* CH3NH(a) → CH3(a) + NH(a) on the ruthenium (10-11) surface: harmonic transition-state theory on optB88-vdW//rev-vdW-DF2 (remark: the same calculation in rev-vdW-DF2 missed its lab check on barriers) log10 of the forward rate constant in s⁻¹ (200 °C) 0.5, log10 of the forward rate constant in s⁻¹ (300 °C) 2.8, log10 of the forward rate constant in s⁻¹ (400 °C) 4.4, log10 of the backward rate constant in s⁻¹ (300 °C, per site at unit coverages) -5.8
* B2 osmium monosilicide, structure optimized with r2SCAN: PBEsol + Boltzmann transport with a constant mean free path (remark: the same calculation in r2SCAN missed its lab check; the mean Hall coefficient's sign depends on the scattering that is assumed) ordinary weak-field Hall coefficient at 295 K (negative if electron-like) -1.97 ×10⁻¹⁰ m³/C
* nitrogen substituting for oxygen in amorphous indium gallium zinc oxide (In:Ga:Zn = 2:2:1), on a threefold O site with Ga (1.86, 1.92 Å) and In (2.17 Å) neighbors in the defect-free host, Fermi energy at the conduction band edge, with respect to ½N2 and ½O2: HISS (remark: a learned potential made the glass; not checked against measurements, and a related check on crystals missed; a single hole may be bound too weakly; one site in one model) formation energy (charge 0) 4.68 eV
* amorphous TiO2 with 4.1 OH/nm², reaction O-H* + MoCl5 → O-MoCl4* + HCl at a full inhibitor layer of aniline (bound by aniline + OH* → C6H6N* + H2O; 2.7 per nm²), less one molecule per cell,, slab cell with a surface area of 1.46 nm²: optB88-vdW//r2SCAN+rVV10 (remark: not checked against measurements; from a constrained structure, not a true saddle; its electronic state is in doubt; one patch of a glass that a learned potential made; the products lie above the transition state) transition-state energy (relative to the separated reactants) -1.12 eV, shift of the transition-state energy by the inhibitor (inhibited less uninhibited surface, each at its best site) -0.22 eV
* Si–In pair (neutral atoms, isolated), lowest electronic state found, relative to the separated-atom limit: scalar-relativistic r2SCAN (remark: not checked against measurements) interaction energy (0.6 Å apart) 745.2 eV, interaction energy (0.7 Å apart) 460.6 eV, interaction energy (0.8 Å apart) 284.3 eV, interaction energy (0.9 Å apart) 174.3 eV, interaction energy (1 Å apart) 108.8 eV, interaction energy (1.1 Å apart) 69.64 eV
* wurtzite GaN doped with 33.3% La on the cation sites, (0001) film, biaxial strain ε = +2%, one quasi-random cation arrangement in a Ga32La16N48 cell: PBEsol (remark: not checked against measurements) static permittivity perpendicular to c (at fixed strain) 18.57, static permittivity along c (at fixed strain) 23.23
* clean TiN(100) surface, C atom (bonded to H and 2 N) of intact adsorbed imidazole, at a coverage of 0.86/nm²: PBEsol ΔSCF on r2SCAN+rVV10 geometries (remark: not checked against measurements; the hole is probably overscreened in this small cell) core-level C 1s binding-energy shift (relative to C bonded to H and 2 N in gaseous imidazole, after adding the adsorbate-free surface's work function) -2.34 eV
* cubic indium monoantimonide (F-43m, no. 216), under uniaxial tension along [111], all other stress components relaxed: r2SCAN (remark: on a coarse k-mesh that may miss the band edges) band gap (at r2SCAN's highest stress) 0.00 eV
* amorphous organosilicate dielectric (SiCOH) averaging 0.67 methyl groups per silicon atom (simulated as Si27C18O45H54), reaction Si-O + HBr → Si-Br + H-O of one molecule with one Si-O bond, for one representative 1.62 Å Si–O bond, attacked Si coordinated by 4 O, leaving O by 2 Si, Si–O–Si angle 139°: r2SCAN on r2SCAN+rVV10 geometries (remark: the same calculation in r2SCAN+rVV10 missed its lab check on reaction energies; the glass is a bond-switching model) reaction energy (from the free gas and the empty glass, negative if favourable) 0.75 eV
* layered hexagonal (held flat) Ga0.75Sc0.25N with La on 4.17% of the cation sites, stress-free, one quasi-random Ga34Sc12La2N48 cell: r2SCAN (remark: not checked against measurements) energy relative to the wurtzite phase 276.7 meV per formula unit
* diamond (100) surface, initially bare with (2×1) symmetric dimers, with 15.8 × 10¹⁴ O atoms/cm² adsorbed, A = 1.01 nm² per surface cell: r2SCAN+rVV10 (remark: a rebuilt layer, which a real surface needn't reach; r2SCAN+rVV10's magnetism here may be an artefact) number of broken back bonds in the cell 16
* Cu2O(100) with 5.6 bridging OH/nm² (model of native copper oxide), reaction O-H* + Ta(NMe2)5 → O-Ta(NMe2)4* + HNMe2 (Ta(NMe2)5 = pentakis(dimethylamido)tantalum), slab cell with a surface area of 1.43 nm²: optB88-vdW//r2SCAN+rVV10 (remark: r2SCAN+rVV10 missed its lab check on barriers) activation barrier (from the adsorbed state) 0.35 eV, transition-state energy (relative to the separated reactants) -0.87 eV
* InGaZnO4 (P2/m), Mn on Ga's site, with its cations ordered, net spin 3 μB at charge +1 and 4 μB at charge 0: HISS (remark: such barriers missed their lab check, and real ones can be far lower) classical capture barrier from the configuration-coordinate curves (electron capture at charge +1) 0.29 eV, Marcus capture barrier (electron capture at charge +1) 0.41 eV, classical capture barrier from the configuration-coordinate curves (hole capture at charge 0) 0.00 eV, Marcus capture barrier (hole capture at charge 0) 0.01 eV
* reaction Mo((CH3)3CN)(N(CH3)2)2* → Mo(N(CH3)2)2* + (CH3)3CN* on Mo(111): RPBE//rev-vdW-DF2 (remark: this method puts whole depositions too far uphill) reaction energy (each species adsorbed separately) -0.05 eV
* loss of one F atom from adsorbed AlH(CH3)F to the Al/Ir-terminated IrAl(110) surface, leaving AlH(CH3)* and F*: RPBE//rev-vdW-DF2 (remark: this method puts whole depositions too far uphill; a bond is so stretched that an adsorbate may be little more than its pieces) reaction energy (each species adsorbed separately) 0.85 eV
* R3m-phase InGaZnO4 doped on the Ga site at Tl/(Tl + Ga) = 11.1 at.% (1.4×10²¹ Tl atoms/cm³), Ga and Zn on separate crystal planes, periodically arranged neutral dopants, cell fixed to the undoped r2SCAN one, spin-orbit interaction omitted: LAK on r2SCAN geometries (remark: the same calculation in HSE06 missed its lab check) computed change in the band gap on doping (between the host-like band edges) -0.206 eV